Calculated properties

At the DFT (PBE) level, Sc2AlN3 (space group C2/c) shows a hole mass (harmonic mean over directions) of 0.412 m_e and an energy relative to the Immm order of 2.760 meV/atom.
According to GFN1-xTB (tight binding), ZrGeSi4N8 (space group No. 6) (+1% uniaxial strain along [001]) has an energy relative to the unstrained cell of 0.464 meV/atom and a uniaxial stress, positive in tension of 1.263 GPa.
At the r2SCAN meta-GGA level, Zr2CIn MAX phase shows a density of states within about 0.2 eV of the Fermi level of 0.259 states/eV per atom, a shear modulus (Hill average) of 89.81 GPa, a Young's modulus (Hill average) of 217.9 GPa, an elastic constant C11 of 264.4 GPa, an elastic constant C12 of 65.85 GPa and an elastic constant C13 of 61.79 GPa.
According to DFT (PBEsol), ZnB2CSi (space group No. 31) (at 4.5 GPa) has a volume of 11.4 Å³ per atom.